Computed values

compound & symmetry & functional & 3d-projected electron count per Ti site in the occupied bands & E_F-referenced center of mass of the occupied Ti 3d partial DOS [eV] & 4d-projected electron count per Rh site in the occupied bands & E_F-referenced center of mass of the occupied Rh 4d partial DOS [eV] & 3p-projected electron count per P site in the occupied bands & E_F-referenced center of mass of the occupied P 3p partial DOS [eV] \\
\hline
Ti2Rh5P & Pbam, no. 55 & r²SCAN & 2.7 & -3.18 & 8.3 & -3.28 & 3.5 & -5.80 \\